Simulation summary

| Compound | Space group | Case | Method | Remark | Mean outward shift of the defect site's first shell of neighbours [Å] | Largest shift of a host atom [Å] |
|---|---|---|---|---|---|---|
| Ba$_{2}$SrIn | P4mm | neutral V$_{\mathrm{Sr}}$, 32-atom supercell | r²SCAN | - | -0.020 | 0.524 |
| Ca$_{3}$InNSb$_{2}$ | Immm | neutral Sb$_{\mathrm{In}}$, 35-atom supercell | r²SCAN | - | 0.041 | 0.041 |
| BaPtCu | P$\bar{6}$m2 | neutral V$_{\mathrm{Cu}}$, 24-atom supercell | r²SCAN | - | 0.134 | 0.134 |
| MgPd$_{2}$Ga | P6$_{3}$/mmc | neutral V$_{\mathrm{Mg}}$, 32-atom supercell | r²SCAN | - | -0.011 | 0.051 |
| CuCoNiO$_{4}$ | Imma | neutral V$_{\mathrm{Cu}}$, 28-atom supercell | r²SCAN | - | 0.039 | 0.043 |
| In$_{5}$Al$_{3}$As$_{4}$Sb$_{4}$ | R3m | neutral V$_{\mathrm{In}}$ (site 1 of 5), 64-atom supercell | r²SCAN | - | -0.209 | 0.389 |
| Mo$_{2}$IrRh$_{5}$ | Amm2 | neutral Rh$_{\mathrm{Ir}}$, 32-atom supercell | r²SCAN | - | 0.001 | 0.010 |
| Ga$_{7}$P$_{6}$Sb | R3m | neutral V$_{\mathrm{Ga}}$ (site 6 of 7), 42-atom supercell | r²SCAN | - | -0.122 | 0.237 |
| Y$_{8}$Pt$_{3}$PSe$_{4}$ | R$\bar{3}$m | neutral V$_{\mathrm{Y}}$ (next to 1 P, 2 Pt and 3 Se), 32-atom supercell | r²SCAN | - | -0.053 | 0.248 |
| Rb$_{2}$Li$_{2}$ZrTe$_{4}$ | C2 | neutral V$_{\mathrm{Rb}}$, 36-atom supercell | r²SCAN | - | -0.031 | 0.235 |
| ordered Zr$_{0.5}$Ti$_{1.5}$N | Amm2 | neutral Ti$_{\mathrm{Zr}}$, 24-atom supercell | r²SCAN | - | -0.079 | 0.099 |
| CoCuAl$_{4}$ | P3m1 | neutral V$_{\mathrm{Al}}$ (next to 12 Al), 24-atom supercell | r²SCAN | - | -0.021 | 0.056 |
| Nb14WFe | P4/mmm | neutral Fe-on-Nb antisite (site 1 of 5), 32-atom cell | r²SCAN | - | -0.083 | 0.084 |
| ordered Sn$_{0.125}$Ge$_{0.125}$Si$_{0.75}$ | Pmm2 | neutral V$_{\mathrm{Sn}}$, 32-atom supercell | r²SCAN | - | -0.262 | 0.603 |
| Hf$_{6}$PtTe$_{2}$ | P31m | neutral Hf$_{\mathrm{Te}}$, 27-atom supercell | r²SCAN | - | -0.009 | 0.262 |
| Y$_{2}$Sc$_{5}$InN$_{8}$ | R3m | neutral V$_{\mathrm{Sc}}$ (site 2 of 5), 48-atom supercell | r²SCAN | - | 0.168 | 0.176 |
| Sr$_{2}$IrGe | Amm2 | neutral V$_{\mathrm{Sr}}$ (next to 4 Ge and 3 Ir), 32-atom supercell | GGA-PBEsol | - | 0.097 | 0.346 |
| La$_{3}$MoO$_{6}$ | R$\bar{3}$ | neutral V$_{\mathrm{La}}$, 40-atom supercell | HSE | not the ground state | 0.312 | 0.559 |
| ordered ZnS$_{0.75}$Te$_{0.25}$ | Amm2 | neutral Te$_{\mathrm{S}}$ (site 2 of 2), 32-atom supercell | HSE | - | 0.206 | 0.213 |
| TaNb2W4Mo | Pmmm | neutral W-on-Nb antisite, 32-atom cell | r²SCAN | - | -0.017 | 0.021 |
| HfPdSi | Pnma | neutral Si$_{\mathrm{Pd}}$, 24-atom supercell | r²SCAN | - | -0.007 | 0.182 |
| Sc$_{6}$IrO$_{12}$ | R$\bar{3}$ | neutral V$_{\mathrm{Sc}}$, 38-atom supercell | r²SCAN | - | 0.178 | 0.382 |
| LiBi$_{4}$Nb$_{3}$O$_{14}$ | C2/c | neutral V$_{\mathrm{Bi}}$ (7-fold site), 44-atom supercell | HSE | - | 0.250 | 1.052 |
| Bi$_{3}$NbO$_{7}$ | C222$_{1}$ | neutral Bi$_{\mathrm{Nb}}$, 44-atom supercell | r²SCAN | - | 0.093 | 0.227 |
| In2S | R-3m | neutral In vacancy (3-fold site), 24-atom cell | GGA-PBEsol | - | 0.104 | 0.188 |
| Ga$_{3}$Al$_{3}$P$_{5}$As | P2 | neutral Ga$_{\mathrm{Al}}$ (next to 4 P), 24-atom supercell | r²SCAN | - | -0.001 | 0.004 |
| Cd$_{4}$HgZnTe$_{6}$ | Cm | neutral Zn$_{\mathrm{Te}}$ (site 5 of 6), 36-atom supercell | HSE | - | -0.032 | 1.161 |
| Pb$_{2}$SnSeTe$_{2}$ | P1 | neutral V$_{\mathrm{Te}}$ (site 2 of 4), 24-atom supercell | GGA-PBEsol | - | -0.118 | 0.253 |
| Si$_{4}$C | C2 | neutral V$_{\mathrm{C}}$, 40-atom supercell | r²SCAN | - | -0.075 | 0.390 |
| Rh$_{3}$Ni$_{5}$ | I$\bar{4}$m2 | neutral V$_{\mathrm{Ni}}$ (next to 6 Ni and 6 Rh), 32-atom supercell | r²SCAN | - | -0.015 | 0.045 |
| In$_{5}$AlAs$_{6}$ | P$\bar{1}$ | neutral In$_{\mathrm{Al}}$, 48-atom supercell | r²SCAN | - | 0.153 | 0.167 |
| 4H-germanium carbide | P6$_{3}$mc | neutral V$_{\mathrm{Ge}}$ (site 2 of 2), 32-atom supercell | r²SCAN | - | 0.208 | 0.222 |